DFT results

Calculations on the Na-Pd-In compound Na2Pd3In (R-3m) with r²SCAN yield a (ρλ)_max (worst transport axis) of 19.1 ×10⁻¹⁶ Ω m².
Calculations on BaZnSn2S6 (C2/c) with r2SCAN+rVV10 yield a VB1–VB2 splitting of 0.22 eV.
With r²SCAN, we obtain for the Pd-Cu-Zn compound Pd6CuZn2 (P42/mnm) a mean Bader charge on palladium atoms of -0.23 e, a mean Bader charge on copper atoms of 0.25 e and a mean Bader charge on zinc atoms of 0.55 e.
Calculations on CaLa2SnO (calcium lanthanum tin oxide) (P4/mmm) with r2SCAN+rVV10 yield a spontaneous magnetization of 0.057 T and a Fermi-level spin polarization of 17 %.
With r2SCAN+rVV10, we obtain for Tl2Mn2NpSe4 (C2/m) a magnitude of ms(Mn) with SOC of 3.95 Bohr magnetons and a magnitude of ms(Np) with SOC of 3.56 Bohr magnetons.
With r²SCAN, we obtain for MnRuAs2 (manganese ruthenium arsenide) (Pmn21) a shear elastic modulus of 62.2 GPa, a tensile modulus of 159 GPa, a Poisson ratio of 0.28, a density of 8.08 g/cm^3, a modulus of hydrostatic compression of 116 GPa and an elastic anisotropy (universal index) of 0.92.
Calculations on Na3TlRh2O6 (sodium thallium rhodium oxide) (C2/m) with r²SCAN yield an energy above the hull (EAH) of 16 meV per atom, an atomization energy per atom of 4.06 eV/atom, a density of 6.83 g/cm^3 and a formation energy with SOC of -1.283 eV/atom.
With r²SCAN, we obtain for the La-Y-Ag compound LaY2Ag (P4/mmm) a volume per atom of 29.6 Å³ per atom.